Computed values

Compound & Space group & Method & D_calc [g/cm3] & Average distance from each atom to its closest neighbor [angstrom] & Cell length a [angstrom] & Unit cell dimension c [angstrom] & Average distance from the Nb site to its 12 nearest neighbors [angstrom] \\
\hline
MgNb2Ti intermetallic & P4/mmm & r2SCAN & 5.821 & 2.780 & 2.780 & 9.524 & 2.986 \\